Relaxed structures from a DFT study of C on N's site next to Mg on Si's site in Si3N4 (P63/m); on the N site with 3 Si at a mean 1.73 Å

They can include metastable forms, forms that only their symmetry keeps from distorting, and reference structures, such as a clean host or a free molecule. Many lattices were held, and may come from another functional. Learned potentials proposed many of the starting structures, and made any amorphous part.

A supercell with the defect (1 C, 1 Mg, 95 N and 71 Si atoms, net moment 1 μB), relaxed in HSE06:
168
Lattice="0 -13.173 0 11.4082 -6.5865 0 -3.8027 6.5865 11.6245" pbc="T T T"
N 8.669 -15.385 0.72
Si 10.038 -14.326 0.726
N 5.26 -12.925 0.731
N 8.929 -11.229 0.73
N 1.386 -11.145 0.712
Si -0.212 -10.481 0.715
Si 7.376 -10.477 0.724
N 0.006 -8.774 0.728
N 7.602 -8.771 0.719
N 4.82 -8.739 0.721
Si 1.591 -8.088 0.718
Si 9.197 -8.11 0.72
Si 6.229 -7.717 0.719
N 1.368 -6.378 0.709
N 9.03 -6.386 0.722
N 5.335 -4.608 0.721
Mg 3.508 -4.021 0.677
N 0.981 -2.196 0.727
Si 5.522 -14.637 0.824
Si 2.289 -1.095 0.821
C 3.833 -1.952 1.559
N 10.415 -17.593 2.171
Si 7.923 -15.877 2.201
N 6.417 -15.05 2.221
N 9.973 -13.39 2.187
N 2.194 -13.264 2.211
Si 5.182 -11.967 2.179
Si 9.765 -11.671 2.181
Si 2.183 -11.548 2.187
N 6.574 -10.957 2.189
N 3.797 -10.947 2.178
Si 4.017 -9.225 2.178
N 10.025 -8.568 2.178
N 2.427 -8.539 2.181
N 6.22 -6.791 2.189
Si 1.315 -5.462 2.198
Si 9.018 -5.447 2.178
Si 6.059 -5.057 2.15
N -0.066 -4.418 2.182
N 7.663 -4.396 2.222
Si 0.185 -2.725 2.181
N 2.63 -4.457 2.324
N 3.824 -2.108 3.08
Si 5.505 -14.623 3.591
N 5.211 -12.934 3.629
N 8.956 -11.217 3.647
Si -0.221 -10.484 3.63
Si 7.39 -10.483 3.645
N 0.001 -8.782 3.635
N 7.608 -8.776 3.646
N 4.822 -8.746 3.637
Si 1.587 -8.116 3.645
Si 9.199 -8.111 3.632
Si 6.231 -7.732 3.634
N 9.036 -6.39 3.631
N 5.199 -4.584 3.623
Si 3.571 -4.021 3.575
N 1.004 -2.178 3.632
Si 2.318 -1.084 3.593
N 8.685 -15.375 3.669
Si 10.051 -14.317 3.652
N 1.385 -11.128 3.655
N 1.332 -6.416 3.662
Si 5.189 -11.997 5.095
Si 2.224 -11.628 5.08
N 3.812 -10.967 5.078
N 6.587 -10.986 5.097
Si 4.017 -9.247 5.09
N 2.432 -8.553 5.098
N -1.407 -6.787 5.107
N 6.192 -6.785 5.088
Si 1.382 -5.427 5.076
Si 8.989 -5.437 5.079
Si -1.594 -5.066 5.094
Si 6.016 -5.061 5.084
N 0.001 -4.388 5.088
N 2.799 -4.38 5.084
N 7.607 -4.392 5.093
Si 0.202 -2.679 5.092
Si 7.832 -2.684 5.088
N -1.379 -1.98 5.086
N 6.22 -1.967 5.062
N 2.412 -0.206 5.06
N -1.018 2.171 5.069
N 3.804 -2.189 6.427
N 8.612 -15.333 6.543
N 5.213 -12.963 6.532
N 1.385 -11.209 6.525
Si -0.202 -10.505 6.512
Si 7.399 -10.497 6.55
N 4.816 -8.755 6.546
N 7.601 -8.782 6.542
Si 9.191 -8.107 6.536
Si 6.221 -7.737 6.542
N 1.429 -6.371 6.539
N 9.008 -6.386 6.524
N 5.185 -4.61 6.54
Si 3.605 -3.913 6.532
N 1.015 -2.168 6.535
Si 5.395 -1.509 6.523
Si 2.416 -1.154 6.523
N 8.982 -11.21 6.551
N 0.003 -8.783 6.551
Si 1.594 -8.1 6.551
Si -1.379 -7.743 6.556
N -1.012 2.165 7.929
Si 5.183 -12.017 7.992
N 3.805 -10.977 7.975
N 6.591 -11.009 7.994
Si 4.005 -9.259 7.999
N 2.415 -8.558 8.014
N -1.391 -6.806 8.02
N 6.187 -6.793 7.993
Si 1.389 -5.428 7.991
Si -1.583 -5.079 8.001
Si 6.017 -5.069 7.997
N 0.005 -4.394 7.993
N 2.781 -4.392 7.98
N 7.605 -4.386 7.993
Si 0.207 -2.675 7.99
Si 7.808 -2.672 7.992
N -1.381 -1.984 7.984
N 6.215 -1.978 7.972
N 2.405 -0.209 7.97
Si -2.422 1.151 7.981
Si 2.212 1.521 7.989
Si 7.399 -10.52 9.448
N 4.805 -8.75 9.45
N 7.592 -8.809 9.446
Si 6.222 -7.748 9.445
N 5.155 -4.628 9.438
Si 3.589 -3.902 9.433
N 1.017 -2.17 9.437
N 3.803 -2.193 9.403
Si -2.231 -1.535 9.432
Si 5.393 -1.522 9.435
Si 2.423 -1.152 9.431
N -2.482 0.162 9.399
N 5.224 0.2 9.436
N 1.382 1.971 9.433
Si -0.238 2.635 9.413
N -2.817 4.439 9.445
N -0.004 -8.796 9.545
Si 1.585 -8.108 9.478
Si -1.389 -7.76 9.48
N 1.419 -6.378 9.45
N -2.421 -4.641 9.454
N -1.186 2.168 10.675
Si -2.478 1.142 10.844
Si 5.196 -12.025 10.89
N 3.838 -10.98 10.852
N 6.604 -11.017 10.898
Si 4.023 -9.276 10.908
N 2.419 -8.547 10.947
N 6.174 -6.8 10.898
Si 1.392 -5.411 10.889
Si -1.579 -5.061 10.91
Si 5.969 -5.08 10.902
N 0.006 -4.384 10.9
N 2.775 -4.378 10.887
N 7.54 -4.406 10.901
Si 0.208 -2.659 10.893
Si 7.797 -2.709 10.885
N -1.377 -1.962 10.887
N 6.217 -1.981 10.888
N 2.417 -0.21 10.875
Si 2.235 1.525 10.9
N -1.394 -6.811 10.954
